Computed values

formula & theory & remark & result \\
\hline
single N adatom on bare CoSi2(111), ending in a Si-Co-Si trilayer & transition-state theory on RPBE & the same calculation in r2SCAN+rVV10 missed its lab check on barriers; the prefactor is assumed, and may be tenfold off & Γ_hop per path in the easiest direction at 25 °C 2700 s⁻¹; Γ_hop per path in the easiest direction at 100 °C 260000 s⁻¹; Γ_hop per path in the easiest direction at 250 °C 5e+07 s⁻¹; Γ_hop per path in the easiest direction at 400 °C 1e+09 s⁻¹ \\
Mg adatom on Ir(100) & transition-state theory on RPBE with r²SCAN+rVV10's prefactor & the same calculation in r2SCAN+rVV10 missed its lab check on barriers & Γ_hop per path in the easiest direction at 25 °C 410 s⁻¹; Γ_hop per path in the easiest direction at 100 °C 44000 s⁻¹; Γ_hop per path in the easiest direction at 250 °C 9e+06 s⁻¹; Γ_hop per path in the easiest direction at 400 °C 1.7e+08 s⁻¹ \\
Pt adatom on V(110) & transition-state theory on PBEsol & the same calculation in r2SCAN+rVV10 missed its lab check on barriers & Γ_hop per path in the easiest direction at 25 °C 26000 s⁻¹; Γ_hop per path in the easiest direction at 100 °C 920000 s⁻¹; Γ_hop per path in the easiest direction at 250 °C 5.4e+07 s⁻¹; Γ_hop per path in the easiest direction at 400 °C 5.1e+08 s⁻¹ \\
Os adatom on W(100) & transition-state theory on r²SCAN+rVV10 & this method missed its lab check on barriers; the slab's magnetism may be an artefact & Γ_hop per path in the easiest direction at 25 °C 1.3e-20 s⁻¹; Γ_hop per path in the easiest direction at 100 °C 3.7e-14 s⁻¹; Γ_hop per path in the easiest direction at 250 °C 8.9e-07 s⁻¹; Γ_hop per path in the easiest direction at 400 °C 0.011 s⁻¹ \\
a single Bi adatom on Rh(100) & transition-state theory on r²SCAN+rVV10 & this method missed its lab check on barriers; the program warned about an electronic state & Γ_hop per path in the easiest direction at 25 °C 0.0010 s⁻¹; Γ_hop per path in the easiest direction at 100 °C 1.2 s⁻¹; Γ_hop per path in the easiest direction at 250 °C 3700 s⁻¹; Γ_hop per path in the easiest direction at 400 °C 320000 s⁻¹ \\
a single Mn adatom on Al(111) under 3% of biaxial compression & transition-state theory on PBEsol with r²SCAN+rVV10's prefactor & not checked against measurements; only a scale, as the barrier is under 3 kT & Γ_hop per path in the easiest direction at 25 °C 5.9e+11 s⁻¹; Γ_hop per path in the easiest direction at 100 °C 7.7e+11 s⁻¹; Γ_hop per path in the easiest direction at 250 °C 1e+12 s⁻¹; Γ_hop per path in the easiest direction at 400 °C 1.2e+12 s⁻¹ \\
single adatom of Ga on a one-layer-thick MoTe2 sheet & transition-state theory on PBEsol with r²SCAN+rVV10's prefactor & the same calculation in r2SCAN+rVV10 missed its lab check on barriers & Γ_hop per path in the easiest direction at 25 °C 1.3e+09 s⁻¹; Γ_hop per path in the easiest direction at 100 °C 6.9e+09 s⁻¹; Γ_hop per path in the easiest direction at 250 °C 4.5e+10 s⁻¹; Γ_hop per path in the easiest direction at 400 °C 1.3e+11 s⁻¹ \\
a single Co adatom on Fe(100) & transition-state theory on RPBE & the same calculation in r2SCAN+rVV10 missed its lab check on barriers & Γ_hop per path in the easiest direction at 25 °C 2.5e-06 s⁻¹; Γ_hop per path in the easiest direction at 100 °C 0.011 s⁻¹; Γ_hop per path in the easiest direction at 250 °C 170 s⁻¹; Γ_hop per path in the easiest direction at 400 °C 36000 s⁻¹ \\
a single O adatom on bare β-Mo2N(001) & transition-state theory on RPBE with rev-vdW-DF2's prefactor & the same calculation in r2SCAN+rVV10 missed its lab check on barriers & Γ_hop per path in the easiest direction at 25 °C 1.7e+07 s⁻¹; Γ_hop per path in the easiest direction at 100 °C 2.3e+08 s⁻¹; Γ_hop per path in the easiest direction at 250 °C 4.4e+09 s⁻¹; Γ_hop per path in the easiest direction at 400 °C 2.3e+10 s⁻¹ \\
Cl adatom on Mo(100) & transition-state theory on r²SCAN+rVV10 with PBEsol's prefactor & this method missed its lab check on barriers; the slab's magnetism may be an artefact & Γ_hop per path in the easiest direction at 25 °C 1.2e+10 s⁻¹; Γ_hop per path in the easiest direction at 100 °C 3.5e+10 s⁻¹; Γ_hop per path in the easiest direction at 250 °C 1.2e+11 s⁻¹ \\
a single Cu adatom on Pt(111) with a quarter monolayer of C & transition-state theory on PBEsol with r²SCAN+rVV10's prefactor & not checked against measurements; the added element's arrangement is assumed & Γ_hop per path in the easiest direction at 25 °C 650 s⁻¹; Γ_hop per path in the easiest direction at 100 °C 59000 s⁻¹; Γ_hop per path in the easiest direction at 250 °C 1e+07 s⁻¹; Γ_hop per path in the easiest direction at 400 °C 1.8e+08 s⁻¹ \\
single adatom of Cl on a one-layer-thick WS2 sheet & transition-state theory on rev-vdW-DF2 & the same calculation in r2SCAN+rVV10 missed its lab check on barriers; the prefactor is assumed, and may be tenfold off & Γ_hop per path in the easiest direction at 25 °C 8.3e+09 s⁻¹; Γ_hop per path in the easiest direction at 100 °C 3.9e+10 s⁻¹; Γ_hop per path in the easiest direction at 250 °C 2.5e+11 s⁻¹ \\